DFT results

## Zr2Cu2Ga3 (I4/mmm)
r2SCAN results
incompressibility: 113 GPa

## Tl2Ni3F8 (C2/m)
r2SCAN+U results
incompressibility: 37 GPa

## Cu8Cd3ZrSn4Te8Se8 (Imm2)
r2SCAN+rVV10 results
incompressibility: 52 GPa

## t-zirconia
r2SCAN results
incompressibility: 188 GPa
experiment: ZrO2 (phase not stated): bulk modulus = 212 GPa

## In2V2O7 (C2/m)
r2SCAN+U+rVV10 results
incompressibility: 149 GPa

## Nb48Si15Sb (P1)
r2SCAN results
incompressibility: 188 GPa

## ZrSnO3 (R-3)
r2SCAN+rVV10 results
incompressibility: 40 GPa

## Ti3CBi (Cmcm)
r2SCAN results
incompressibility: 120 GPa